formula, space group, case, theory, remark, result
monoclinic hafnium oxide, P21/c, substitutional carbon impurity at the hafnium site (C_Hf), G0W0 from r2SCAN + r2SCAN relaxation energies, an unsure finite-size correction; the host's gap may be too narrow; not converged with the cell's size; not checked against measurements, (-2/-4) level relative to the valence band maximum 5.19 eV
*CHCHCHC(CH)CHC → *CCHCHC(CH)CHC + *H over Ru(0001), -, -, r2SCAN+rVV10//rev-vdW-DF2, the same calculation in rev-vdW-DF2 missed its lab check, activation energy from the adsorbed reactant 0.25 eV
magnesium oxide (MgO), -, "substitutional carbon impurity at the oxygen site (C_O), charge -1, spin 1/2, about D3d symmetry, nucleus: O with 6 Mg at 2.07 to 2.17 Å, 3.02 Å from the atom with the most spin, mean of 6 alike", HSE06 hybrid DFT, -, oxygen-17 hyperfine interaction tensor eigenvalue closest to zero -9.57 MHz; ¹⁷O HFC principal value A_ii (second largest in magnitude) -9.62 MHz; ¹⁷O A-tensor eigenvalue of largest magnitude -20.9 MHz; core contribution to the ¹⁷O Fermi contact term 2.79 MHz
gas-phase conversion of Ti(N(CH3)2)4 to Ti(N(CH3)2)3(SiH3) by SiH4 with elimination of HN(CH3)2, -, -, transition-state theory with Eckart tunneling on ωB97M-V//ωB97X-D3(BJ), not checked against measurements, log10 of the per-collision reaction probability at 100 °C in the high-pressure limit -22.0; log10 of the per-collision reaction probability at 200 °C in the high-pressure limit -18.2; log10 of the per-collision reaction probability at 300 °C in the high-pressure limit -15.6; log10 of the per-collision reaction probability at 400 °C in the high-pressure limit -13.8
the gas-phase reaction Zn(C2H5)F → ZnF + C2H5, -, -, CCSD(T)//PBE0-D3(BJ), not checked against measurements, "heat of reaction, ΔH, at 298 K 309.2 kJ/mol"
gaseous GaBr3(thf), -, name: tribromo(tetrahydrofuran)gallium, B2GP-PLYP-D3(BJ)//ωB97X-D3(BJ), not checked against measurements, "vertical IP 10.02 eV; adiabatic IP 9.21 eV; EA (adiabatic, anion made up of loosely associated fragments) 1.03 eV; VDE (fragmented anion, loosely held together) 3.29 eV"
gallium nitride (GaN), P63mc, "wurtzite phase, under uniaxial compressive stress in the [2-1-10] direction", r2SCAN meta-GGA, -, separation of the gallium–nitrogen neighbours most extended by the load at 0% applied compressive strain 1.949 Å; separation of the gallium–nitrogen neighbours most extended by the load at 0.8% applied compressive strain 1.947 Å; separation of the gallium–nitrogen neighbours most extended by the load at 2% applied compressive strain 1.945 Å; separation of the gallium–nitrogen neighbours most extended by the load at 4% applied compressive strain 1.942 Å; separation of the gallium–nitrogen neighbours most extended by the load at 6% applied compressive strain 1.939 Å; separation of the gallium–nitrogen neighbours most extended by the load at 8% applied compressive strain 1.935 Å
4H-silicon carbide, -, "substitutional titanium impurity at the silicon site (Ti_Si), 4H phase, neutral defect at the cubic (k) Si site, averaged over crystal directions", r2SCAN + T-matrix and Boltzmann transport, this method missed its lab check, "κ_ph (T = 300 K, n_def = 1 × 10¹⁷ cm⁻³) 428 W/(m·K); κ_L at 300 K with 1 × 10¹⁸ defects/cm³ 421 W/(m·K); lattice thermal conductivity at 300 K for a defect concentration of 1 × 10¹⁹ cm⁻³ 373 W/(m·K); k_ph (300 K, defect conc. 1e20 cm⁻³) 239 W/(m·K); κ_ph (T = 300 K, n_def = 1 × 10²¹ cm⁻³) 109 W/(m·K)"
gaseous Mo(iPrCp)2H2⁻, -, "doublet, anion of: dihydridobis(isopropylcyclopentadienyl)molybdenum", ωB97X-D3(BJ), the ion is at best metastable, Hirshfeld charge of the molybdenum atom 0.35 e; least positive Hirshfeld charge on one isopropylcyclopentadienyl ligand -0.53 e; most positive Hirshfeld charge on one isopropylcyclopentadienyl ligand -0.52 e; Hirshfeld net atomic charge of each hydrogen atom bonded only to the central molybdenum atom -0.14 e; Hirshfeld atomic spin population of molybdenum 0.67; lowest Hirshfeld spin population on one isopropylcyclopentadienyl ligand 0.16
CuCl⁻ + H2O channel of dissociative attachment to CuCl(OH2) in the gas phase, -, -, CCSD(T)//ωB97X-D3(BJ), not checked against measurements, "E_th (thermochemical, 0 K) -0.04 eV"
the gas-phase dissociation CoO2 → CoO + O, -, -, PBE0-D3(BJ)//ωB97X-D3(BJ), not checked against measurements; a ground state's spin is unsure, 0 K bond dissociation energy 3.50 eV
amorphous MoO3 with 4.1 OH/nm² (model of the native oxide on Mo), -, "reaction C2H5O* → C2H4 + OH* at a full inhibitor layer of ethanol (bound by EtOH + OH* → C2H5O* + H2O; 3.4 per nm²), A = 1.46 nm² per cell", transition-state theory on ωB97M-V//r2SCAN+rVV10, "r2SCAN+rVV10 missed its lab check on layers' densities and losses; from a constrained structure, not a true saddle; one patch of a glass that a learned potential made; the loss may only thin the layer; with estimated vibrations", "log10 of the site-normalized net reaction rate in s⁻¹ at 150 °C, with competing channels neglected -8.2; log10 of the site-normalized net reaction rate in s⁻¹ at 250 °C, with competing channels neglected -4.1; log10 of the site-normalized net reaction rate in s⁻¹ at 350 °C, with competing channels neglected -1.3; log10 of the site-normalized net reaction rate in s⁻¹ at 450 °C, with competing channels neglected 0.8"
amorphous Ta2O5 surface with an OH density of 4.7 nm⁻², -, "reaction MoCl5 → MoCl4* + Cl* at a full inhibitor layer of ethanol (bound by EtOH + OH* → C2H5O* + H2O; 4.7 per nm²), A = 1.27 nm² per cell", r2SCAN+rVV10, not checked against measurements; an unconfirmed saddle; one patch of a glass that a learned potential made; the slab has a lower form, ΔE_TS (vs. separated reactants) -0.36 eV; ΔE‡ (from the adsorbed state) 0.19 eV
"model SiOCH: methylated a-SiO2, 2.8 Si-CH3 nm⁻², 1.4 OH nm⁻²", -, "dichlorobis(cyclopentadienyl)hafnium adsorbed, A = 1.45 nm² per cell", transition-state theory on optB88-vdW//r2SCAN+rVV10, not checked against measurements; one patch of a glass that a learned potential made; the slab may have a lower form, "E_a(molecular desorption, 250 °C) in the Arrhenius rate law 0.97 eV; base-10 logarithm of the rate constant for desorption of the intact molecule in s⁻¹ at 150 °C 6.7; base-10 logarithm of the rate constant for desorption of the intact molecule in s⁻¹ at 250 °C 9.0; base-10 logarithm of the rate constant for desorption of the intact molecule in s⁻¹ at 350 °C 10.5; base-10 logarithm of the rate constant for desorption of the intact molecule in s⁻¹ at 450 °C 11.5"
Sn(NMe2)4 adsorbed on bare monoclinic ZrO2(-111), -, "coverage 0.75 per nm², intact", r2SCAN+rVV10, -, "surface preparation energy (distortion to the adsorption geometry) 1.09 eV; distortion energy of the adsorbate, E_dist,ads 1.72 eV; interaction energy between the deformed adsorbate and the deformed surface -6.10 eV; nonlocal vdW term of the adsorption energy -1.12 eV"
the gas-phase reaction SiMe3Cl + HF → SiMe2FCl + CH4, -, -, CCSD(T)//PBE0-D3(BJ), -, ΔrH(298 K) -145.4 kJ/mol